Simulation summary

gas-phase reaction [InMe2Br]2 → 2 InMe2Br by r²SCAN-D4//PBE0-D3(BJ) → dissociation enthalpy at 298 K 125.9 kJ mol⁻¹
amorphous Ta2O5 with 4.7 OH per nm², bis(acetylacetonato)dioxomolybdenum adsorbed, 1.27 nm² cell, gas at 10 Pa by transition-state theory on HSE06-D3(BJ)//r²SCAN+rVV10 (remark: not checked against measurements; one patch of a glass that a learned potential made; the slab has a lower form) → log10(θ) at adsorption-desorption equilibrium for the intact molecule, 250 °C, reactions ignored 0.0
pristine NiAl (110) facet, surface Al atom (bonded to 6 Ni and 4 Al, and to C of the adsorbate; level with the adsorbate-free surface's top heavy atom) beside reacted GaEt3 (split into C4H10Ga (on Al and Ni) and C2H5 (on Al and Ni)), areal coverage of 1.08 per square nanometer by RPBE ΔSCF on r²SCAN+rVV10 geometries (remark: its lab check passed, but had no case like this; other products may be lower) → Al 2p3/2 core-level shift with respect to the substrate line 0.06 eV
interstitial H near the interface of amorphous Al2O3 on amorphous In3GaZn2O8, 2.8 Å into the amorphous In3GaZn2O8 from interface 1, bonded to 1 O at charge +1, bonded to 1 In + 1 Zn at charge -1 by HSE06 (remark: one site in one model; this method missed its lab check) → isotropic part of the 1H hyperfine tensor at the atom with the largest spin, charge state 0 1098.6 MHz
reactant complex of the gas-phase addition Ta((CH3)3CN)(N(CH3)2)3 + CH3OH → Ta((CH3)3CNH)(N(CH3)2)3(CH3O), total electron spin 0 by r²SCAN-D4//ωB97X-D3(BJ) (remark: not checked against measurements) → ΔH(298 K) relative to separated reactants -30.7 kJ mol⁻¹
α-quartz SiO₂(0001) with a geminal silanol density of 9.7 nm⁻², etch step (*O)SiF3 + Cl2(g) → *OCl + SiClF3(g) (Cl2 breaking the last Si-O back bond; once the site has reacted with 1 HF), 1.44 nm² surface cell by RPBE//r²SCAN+rVV10 (remark: r2SCAN+rVV10 missed its lab check on barriers; a lower path may exist) → ΔE‡ relative to the adsorbed reactants 3.28 eV, barrier height relative to the separated reactants 3.39 eV, energy barrier for the back reaction from the adsorbed product complex 2.25 eV, effective barrier (largest energy rise from an earlier to a later state along the pathway, including desorption) 3.39 eV
hydrogenated a-SiCN containing 39 atom % H (Si₃₆N₂₂C₂₈H₅₄ supercell), reaction Si-N + H2O → Si-OH + H-N of one molecule with one Si-N bond, single typical site: bond length 1.72 Å, Si under attack with 3 N and 1 C neighbors, departing N with 1 H and 2 Si neighbors at 118° and 128° to the bond by transition-state theory on r²SCAN+rVV10 (remark: not checked against measurements; the glass is a bond-switching model; other bonds change too; rough, as the saddle's unstable mode wasn't resolved; leaves out any barrier to the bond's final parting; no tunnelling or back reaction) → log10 of the frequency factor in s⁻¹ at 25 °C, zero-point term included 10.7, log₁₀ of the elementary-step rate constant in s⁻¹ once the molecule has reached the bond, at 400 °C -3.9, lg r at 400 °C (reaction frequency r per bond in s⁻¹, gas uptake equilibrated at 1 bar) -8.7, log10 of the frequency factor in s⁻¹ at 400 °C, zero-point term included 10.7, log₁₀ of the elementary-step rate constant in s⁻¹ once the molecule has reached the bond, at 900 °C 2.3, lg r at 900 °C (reaction frequency r per bond in s⁻¹, gas uptake equilibrated at 1 bar) -3.1
initially clean Rh(100) after adsorption of 0.9 O atoms per nm², 1.15 nm² surface cell by r²SCAN+rVV10 (remark: its electronic state is in doubt; this method missed its lab check on level shifts) → WF 5.28 eV, ΔΦ relative to the unmodified surface 0.08 eV
NO on Si(100)-(2×1) with each dimer atom capped by a single F, non-dissociative adsorption, θ = 0.85 nm⁻² by r²SCAN+rVV10 (remark: not checked against measurements; at best metastable, as a reacted form is lower in r2SCAN+rVV10) → adsorption energy, negative when adsorption is favourable -0.30 eV
polar Pca2₁ phase of HfO₂ with 3.12 cat.% La and 3.12 cat.% Ta, stress-free, Hf₃₀LaTaO₆₄ SQS supercell, one configuration by r2SCAN (remark: not checked against measurements) → mean electronic dielectric constant 4.73
low-density a-InGaZnO₄ model with ρ = 4.75 g·cm⁻³, O atom (of a hydroxyl; neighbours Zn at 2.09 Å (which has 4 O), Zn at 2.11 Å (4 O), In at 2.26 Å (6 O); H at 0.975 Å; 0.98 Å from the defect) at interstitial H (charge +1; as a hydroxyl; nearest metals Zn at 2.4 Å, In at 2.5 Å, Zn at 2.6 Å, Ga at 3.3 Å and Ga at 3.7 Å) by LAK with a full core hole on r²SCAN geometries (remark: such values missed their lab check; a learned potential made the glass) → O K-edge onset energy relative to that of the same atom in the defect-free cell 2.24 eV, ΔE_centroid (O K-edge XAS, relative to the same atom without the defect) 0.66 eV
loss of one O atom from adsorbed RuOF to the Ru(0001) surface, leaving RuF* and O* by optB88-vdW//rev-vdW-DF2 (remark: the same calculation in rev-vdW-DF2 missed its lab check) → barrier height from the adsorbed reactant to the transition state 0.26 eV
hydroxylated monoclinic HfO₂(1̄11) surface (2.3 terminal OH/nm², 2.3 bridging OH/nm²), C atom (bonded to 2 H, C and Si) of intact adsorbed Si(nPr)Cl3, areal coverage of 0.76 per square nanometer by PBEsol ΔSCF on r²SCAN+rVV10 geometries (remark: not checked against measurements; at best metastable, as a reacted form is lower) → core-level C 1s binding-energy shift (relative to C bonded to 2 H, C and Si in gaseous Si(nPr)Cl3) -1.29 eV
wurtzite-type CoO(0001) surface with a bridging OH coverage of 5.7 nm⁻² (model of the native oxide of Co), reaction O-H* + MoO2Cl2 → O-MoO2Cl* + HCl, cell footprint 1.40 nm², gas pressure set to 10 Pa by transition-state theory on rev-vdW-DF2//r²SCAN+rVV10 (remark: this method missed its lab check on sticking probabilities; a lower path may exist; a structure isn't fully relaxed; other bonds change too; this method nearly closes the oxide's gap) → log10 γ (γ = reaction probability per collision) at 250 °C 0.0
β-Si3N4(0001) with 6.0 OH and 6.0 NH per nm², carrying the product of O-H* + Ru(EtCp)2 → O-Ru(EtCp)* + EtCpH, reaction Ru(EtCp)* + H2 → RuH(EtCp)* + H* (with that H on an atom that held the fragment), 1.50 nm² supercell by optB88-vdW//r²SCAN+rVV10 (remark: not checked against measurements; includes a rearrangement of the surface; the slab has a lower form) → transition-state energy relative to the adsorbed state 1.06 eV
Σ17(334) symmetric tilt grain boundary with rotation axis [11̄0] in bcc niobium by RPBE (remark: not checked against measurements) → work of separation into two free surfaces 3.37 J m-2
monoclinic ZrO₂, Te at the O position (Te_O), O site surrounded by 4 Zr atoms averaging 2.21 Å away, m_tot(q = +5) = 1 μB, m_tot(q = +4) = 0 μB, q = +4 not in its ground-state configuration by HSE06 (remark: it has rearranged away from the named sites; one charge is never the lowest (negative U); an unsure charge correction) → generalised configuration coordinate offset ΔQ between the +5 and +4 charge states 3.39 amu^½ Å, ΔR_max between charge states +5 and +4 0.37 angstrom
the reaction AlH(N(CH3)2)2* → Al(N(CH3)2)2* + H* on Al/Rh-terminated RhAl(110) by RPBE//rev-vdW-DF2 (remark: this method puts whole depositions too far uphill) → surface reaction energy ΔE, each adsorbate in its own cell 0.06 eV
the aqueous oxidation of the Si-Si bond of SiH(OSiH3)2-SiH3 (a cluster model of silicon's native oxide) by H2O2, 3 further explicit waters, etchant at 1 mol/L, multistep oxidation by ωB97M-V/C-PCM//B3LYP-D4 (remark: this method missed its lab check; in ωB97M-V/SMD it lies below a neighboring minimum, so is no barrier from that side) → ΔG_TS1 referenced to the separate reactants (Si–O bond making and H transfer, T = 25 °C) 68.8 kJ mol⁻¹
CN(ads) → C(ads) + N(ads) over Al-terminated Al₃Ta (110) by RPBE//rev-vdW-DF2 (remark: not checked against measurements) → surface reaction energy ΔE, each adsorbate in its own cell 0.51 eV
amorphous WO₃ with 4.1 OH/nm² (model of the native oxide on W), reaction C2H3O2* + H* → AcOH at a full inhibitor layer of acetic acid (bound by AcOH + OH* → C2H3O2* + H2O; 3.4 per nm²), 1.46 nm² supercell by transition-state theory on optB88-vdW//r²SCAN+rVV10 (remark: r2SCAN+rVV10 missed its lab check on layers' densities and losses; one patch of a glass that a learned potential made) → activation energy from the local Arrhenius slope for gaseous product desorption at 250 °C 0.72 eV, base-10 logarithm of the product desorption rate constant in s⁻¹ at 250 °C 11.3
gas-phase dissociation InMe2(CH2Ph)⁺ → InMe(CH2Ph) + CH3⁺ by ωB97M-V//ωB97X-D3(BJ) (remark: not checked against measurements) → energy of dissociation at 0 K 5.44 eV
amorphous Al₂O₃ with one added Ir atom, charge state 0, averaged over cells by PBEsol on r²SCAN geometries (remark: not checked against measurements; a learned potential made the glass; a lower path may be missing) → ΔE‡ for 10 Å migration from the lowest-energy site 2.73 eV
Sn atom occupying an Ti site in amorphous Ti₄₂Si₈N₅₀, mean value over the sites sampled by r2SCAN (remark: a learned potential made the glass) → net atomic charge of Sn from Bader analysis 1.29 e, Bader atomic volume of Sn 16.2 Å^3, m_Sn 0.0 μB, first-neighbour distance of the Sn atom 2.09 angstrom